First-principles data

orthorhombic Pd4Ge (space group Cmmm) / DFT-r2SCAN / lattice constant a 4.021 Å / cell length b 9.996 Å / cell parameter along the c axis 3.930 Å
monoclinic AlGa2BAs4 (space group Cm) / DFT-HSE06 / lattice constant a 12.77 Å / cell length b 3.840 Å / cell parameter along the c axis 6.738 Å / mass per unit volume 4.860 g cm⁻³ / average nearest-neighbour interatomic distance 2.271 Å / β angle of the conventional unit cell 99.52 deg
tetragonal Mg4Ca8Sr (space group I4/mmm), barium replacing calcium (12-fold site), 6.25% Ba / DFT-r2SCAN / lattice constant a 12.10 Å / cell parameter along the c axis 6.778 Å / doped-site bond distance d_avg, averaged over the 12 nearest neighbours 3.857 Å / atomic volume change ΔΩ/Ω_0 1.914 %
rhombohedral Pt4Co (space group R-3m) / DFT-PBEsol / lattice constant a 2.723 Å / cell parameter along the c axis 33.40 Å / mass per unit volume 19.50 g cm⁻³ / average nearest-neighbour interatomic distance 2.638 Å / minimum atomic pair distance r_min 2.582 Å
orthorhombic CoFeMn2 (space group Pmm2) / DFT-r2SCAN / lattice constant a 2.441 Å / cell length b 3.883 Å / cell parameter along the c axis 4.262 Å
orthorhombic Ta2LaN4 (space group Cmcm), hafnium replacing lanthanum, 1 in 6 / DFT-r2SCAN / lattice constant a 3.178 Å / cell length b 10.27 Å / cell parameter along the c axis 10.49 Å / doped-site bond distance d_avg, averaged over the 6 nearest neighbours 2.303 Å / atomic volume change ΔΩ/Ω_0 -1.625 %
wurtzite ZnS, molybdenum replacing zinc, 1 in 18 / DFT-r2SCAN / lattice constant a 3.814 Å / cell parameter along the c axis 6.254 Å / doped-site bond distance d_avg, averaged over the 4 nearest neighbours 2.359 Å / atomic volume change ΔΩ/Ω_0 0.543 %
monoclinic BaC2 (space group C2/c), cesium replacing barium, 12.5% Cs / DFT-r2SCAN / lattice constant a 7.841 Å / cell length b 4.733 Å / cell parameter along the c axis 8.276 Å / doped-site bond distance d_avg, averaged over the 8 nearest neighbours 3.420 Å / atomic volume change ΔΩ/Ω_0 2.812 %